1. a single Mo adatom on Al(111) under 1.5% of biaxial compression: transition-state theory on r2SCAN+rVV10 (remark: not checked against measurements; a lower site may have been missed; functionals disagree on its spin; only a scale, as the barrier is under 3 kT) site-to-site jump frequency per path along the easiest direction at 100 °C 1.7e+11 s⁻¹, site-to-site jump frequency per path along the easiest direction at 250 °C 4e+11 s⁻¹, site-to-site jump frequency per path along the easiest direction at 400 °C 6.4e+11 s⁻¹